Computed values

Calculations on the reaction Al(iBu)3 → C12H26Al* + H* (by C-H scission; Al(iBu)3 = triisobutylaluminium) at a full inhibitor layer of butanethiol (bound by BuSH → C4H9S* + ½ H2; 5.7 per nm²), less one molecule per cell, on bare ruthenium(0001) (1.57 nm² surface unit cell) with r2SCAN+rVV10 (remark: an unconfirmed saddle) yield a Bader atomic charge of the Ru atom taking part in the reaction, at the transition state of 0.11 e, a Bader atomic charge of the C atom taking part in the reaction, at the transition state of -0.19 e and a Bader atomic charge of the H atom taking part in the reaction, at the transition state of -0.06 e.